Computed values

* orthorhombic Mo7 N8 W1 in Pmm2, neutral Mo-site vacancy (site 1 of 5), 32-atom cell, from the pure elements: r2SCAN E_form 1.08 eV
* tetragonal Cd1 Ga2 Ge1 N4 in I-4, neutral antisite Ga on the Ge sublattice, 32-atom cell, from the pure elements: PBEsol E_form 1.04 eV
* monoclinic Pd1 Pt1 Si2 in P2_1/m, neutral antisite Pt on the Pd sublattice, 32-atom cell, from the pure elements: PET-OMAD-S (machine-learned potential) E_form -0.21 eV
* Heusler Co2MnGa in Fm-3m, neutral antisite Mn on the Ga sublattice, 32-atom cell, from the pure elements: PBE E_form 0.79 eV
* monoclinic Ge1 Sn1 in P2_1/m, neutral Ge-site vacancy (next to 4 Sn), 24-atom cell, Sn-rich: revPBE (remark: doubtful: it includes the strain energy of another functional's geometry) E_form 1.04 eV
* As1 Ga1, neutral Li interstitial defect, 32-atom cell, Ga-rich: SevenNet-l3i5 (machine-learned potential) E_form -0.32 eV
* rhombohedral Cd1 Pb1 S1 Se1 in R3m, neutral O interstitial defect, 28-atom cell, from the pure elements: r2SCAN+rVV10 E_form -0.47 eV
* FeSi-type RuSi in P2_13, neutral Ru-site vacancy, 32-atom cell, Si-rich: optB86b-vdW (remark: doubtful: it includes the strain energy of another functional's geometry) E_form 0.16 eV